Computed values

Compound; Symmetry; Theory; g(EF) [per eV per atom]
Pd2Tl; Pnma; r²SCAN; 0.42
Sc6CuSe2; P-62m; r²SCAN; 0.95
SrNi2Sn2; P4/nmm; r²SCAN; 0.57
Hg2HfCl5; P-1; r²SCAN+rVV10; 0.062
Pu2Rh3Ga; R-3m; r²SCAN; 0.75
Ni8ZnSi2; C2/m; r²SCAN; 0.60
RuIr3Ga4; I4/mmm; r²SCAN; 0.17
La3MgCo8; P3m1; r²SCAN; 0.64
YIrSi2; Immm; r²SCAN; 0.33
ordered Sc2Mg0.5Zn0.5; P4/mmm; r²SCAN; 0.70
YCoAs2; P4/nmm; r²SCAN; 0.53
V3Al2N; P4132; r²SCAN; 0.39
Ca2Pt4Ga3Bi; P-4m2; r²SCAN; 0.37
Ca3Mg2Pt3; P63/mcm; r²SCAN; 0.31
AuSn2As; R-3m; r²SCAN; 0.30
TiNb2B6; P6/mmm; r²SCAN; 0.24
AgZn8; C2/m; r²SCAN; 0.21
La2Rh3AuSn4; P-4m2; r²SCAN; 0.66
CdBiSb; P-1; r²SCAN+rVV10; 0.28
CaPt2Si2; I4/mmm; r²SCAN; 0.47
Co5NiPt2; Pbam; r²SCAN; 0.86
ZrTiSbP; P63mc; r²SCAN; 0.28
Sc5CoPd2; Pbam; r²SCAN; 0.58
PaAgSbN; P4/nmm; r²SCAN; 0.091
Co7Pt; Fm-3m; r²SCAN; 0.81
Y7NiS5; Cmcm; r²SCAN; 0.47
MoPt6Al; P4/mmm; r²SCAN; 0.52
CaAuInGa; C2/m; r²SCAN; 0.28
Ca3Bi2F; Pnma; r²SCAN+rVV10; 0.15
NaCuSe3; C2/c; r²SCAN; 0.30
La3Au3Zn; C2/m; r²SCAN; 0.82
Ca2Rh2As; Fdd2; r²SCAN; 0.32